DFT results

Ba4Sn2SO7 [No. 12] was studied in PBEsol (remark: doubtful), where its directionally averaged hole effective mass (harmonic mean) equals 0.956 m0.

TiMnCo4 [F-43m] (+1.5% biaxial strain in the (001) plane) was studied in PBEsol, where its theoretical density equals 7.937 g/cm3, its ⟨dNN⟩ equals 2.432 Å, its distance from cobalt to the closest atom in its first coordination shell equals 2.305 Å, its largest Co–ligand distance in the first coordination shell equals 2.349 Å and its strain along the (001) plane normal equals -1.361 %.